## Ni diffusion in the Σ9 symmetric tilt grain boundary of fcc Ag with (221) boundary plane and [1-10] tilt axis
GGA-PBEsol results
remark: the same calculation in r2SCAN missed its lab check; may depend on the cell's width
migration barrier of the pair of substitutional Ni and a vacancy on Ag sites (along [1-10]): 0.42 eV
migration barrier of the pair of substitutional Ni and a vacancy on Ag sites (along [11-4]): 0.72 eV